DFT results

| Compound | Space group | Functional | Remark | Mixing enthalpy with respect to Pmma RhMoO₅ and Pmma RhWO₅ [meV atom⁻¹] |
|---|---|---|---|---|
| WMoRh₂O₁₀ | Pmm2 | DFT-LDA | doubtful: it includes the strain energy of another functional's geometry | -2.101 |